Calculated properties

the Zn$_5$NbHf$_4$ (101) surface in P4/mmm (slab thickness = 13.0 Å) was studied in r2SCAN+SOC (remark: doubtful: it includes the strain energy of another functional's geometry), where its surface energy per unit area equals 2.1 J m⁻². the Na$_2$KP (100) surface in Pmmn (slab thickness = 9.8 Å) was studied in DFT (PBEsol), where its surface energy per unit area equals 0.4 J m⁻². the ZnCu$_2$Br$_4$ (101) surface in I$\bar{4}$2m (slab thickness = 14.9 Å) was studied in DFT-LDA (remark: doubtful: it includes the strain energy of another functional's geometry), where its surface energy per unit area equals 0.2 J m⁻². Within HSE06 hybrid DFT, the (10-10) surface of Ba2Pd6SiAs in R-3m (7.7 Å film) (remark: doubtful: it includes the strain energy of another functional's geometry) is found to have a surface energy per unit area of 0.9 J m⁻². the NbSiSb (101) surface in P4/nmm (slab thickness = 13.3 Å) was studied in vdW-DF-C09 (remark: doubtful: it includes the strain energy of another functional's geometry), where its surface energy per unit area equals 2.0 J m⁻². Within DFT-LDA, the CrHf$_2$Si$_2$ (100) surface in P4/mbm (slab thickness = 16.0 Å) (remark: doubtful: it includes the strain energy of another functional's geometry) is found to have a surface energy per unit area of 2.9 J m⁻². Within r2SCAN meta-GGA, the (100) surface of LaCoBN in P4/nmm (9.2 Å film) is found to have a surface energy per unit area of 1.9 J m⁻². Within PET-OMat-S (machine-learned potential), the PtCo$_2$Fe (110) surface in P4mm (slab thickness = 3.7 Å) is found to have a surface energy per unit area of 2.2 J m⁻². the MoZrO$_4$ (110) surface in I4$_1$/amd (slab thickness = 5.3 Å) was studied in HSE06 hybrid DFT, where its surface energy per unit area equals 1.7 J m⁻². The (110) surface of Au4Ag3Sn2 in C2/m (7.7 Å film) was studied in MACE-MPA-0 (machine-learned potential), where its surface energy per unit area equals 0.6 J m⁻². Within HSE06 hybrid DFT, the ordered Pb$_2$CdS$_{1.5}$Se$_{1.5}$ (010) surface in C2/m (slab thickness = 6.2 Å) (remark: doubtful: it includes the strain energy of another functional's geometry) is found to have a surface energy per unit area of 0.5 J m⁻². The (10-11) surface of Fe2CoNi2 in R-3m (4.3 Å film) was studied in PET-OMat-S (machine-learned potential), where its surface energy per unit area equals 2.4 J m⁻². Within r2SCAN meta-GGA, the Sc$_2$Te$_3$ (100) surface in Fddd (slab thickness = 6.1 Å) is found to have a surface energy per unit area of 0.7 J m⁻². Within PET-OMat-S (machine-learned potential), the (010) surface of CoPd3Ni3 in Imm2 (8.9 Å film) is found to have a surface energy per unit area of 1.9 J m⁻². the W$_3$Ta$_4$ (010) surface in Cm (slab thickness = 8.0 Å) was studied in HSEsol (remark: doubtful: it includes the strain energy of another functional's geometry), where its surface energy per unit area equals 3.7 J m⁻². Within DFT (PBEsol), the AlAgCoTi (110) surface in P4mm (slab thickness = 8.0 Å) is found to have a surface energy per unit area of 1.6 J m⁻².